Computed values

Task: estimate the DFT-r2SCAN result for Na2SO4·H2O (P21).
Answer: magnetization M 0.0 μB per atom

Q: What does DFT-r2SCAN give for VFeP (Pnma)?
A: The magnetization M is 0.0 μB per atom.

Task: estimate the DFT-PBEsol result for ZrNiSiH (P-6m2).
Answer: magnetization M 0.0 μB per atom

Q: What does r²SCAN+rVV10 give for NeHg2SbF6 (P2/m)?
A: The magnetization M is 0.0 μB per atom.

Q: What does DFT-r2SCAN give for KSn2(PO4)3 (R-3c)?
A: The magnetization M is 0.0 μB per atom.

Q: What does DFT-r2SCAN give for Zr3AlN (Cmcm)?
A: The magnetization M is 0.0 μB per atom.

Task: estimate the DFT-r2SCAN result for PbPdTe (P213).
Answer: magnetization M 0.0 μB per atom

Q: What does r²SCAN+rVV10 give for sodium tetrathiovanadate (I-43m)?
A: The magnetization M is 0.0 μB per atom.

Task: estimate the r²SCAN+rVV10 result for BiScO2Br2 (Pmma).
Answer: magnetization M 0.0 μB per atom

Q: What does DFT-r2SCAN give for TbRu2CP (Cmcm) (remark: 4f moments left out)?
A: The magnetization M is 0.0 μB per atom.

Q: What does DFT-r2SCAN give for BaU4O12 (Im-3m)?
A: The magnetization M is 0.0 μB per atom.

Q: What does DFT-r2SCAN give for NaCu3Se2 (C2/m)?
A: The magnetization M is 0.0 μB per atom.

Task: estimate the r²SCAN+rVV10 result for zircon scandium vanadate.
Answer: magnetization M 0.0 μB per atom

Task: estimate the r²SCAN+rVV10 result for LiAgAs2Te4 (C2/m).
Answer: magnetization M 0.0 μB per atom

Task: estimate the r²SCAN+rVV10 result for Na2Ti2As2O (I4/mmm).
Answer: magnetization M 0.0 μB per atom

Task: estimate the DFT-r2SCAN result for Cs3Sb2I7Br2 (C2).
Answer: magnetization M 0.0 μB per atom